Computed values

When HfS2, P-3m1 phase, with 11.1% of Hf replaced by V (1.7 × 10^21 cm^-3) (periodically doped bulk layered solid, neutral dopants, cell held at the pristine r2SCAN+rVV10 size and shape, no spin-orbit interaction) is calculated with r²SCAN on r²SCAN+rVV10 geometries (remark: not checked against measurements; the valence band edge is ill-defined), the theoretical centroid of the second-lowest majority-spin V-d-derived gap state relative to E_VBM is 0.65 eV, the theoretical bottom of the second-lowest majority-spin V d level in the gap (above the valence band edge) is 0.55 eV, the theoretical top of the second-lowest majority-spin V d level in the gap (above the valence band edge) is 0.68 eV, the filling of the second majority-spin V d level in the gap, counted from the bottom is 0.0 % and the share on V of the second-lowest majority-spin V d level in the gap is 79 %.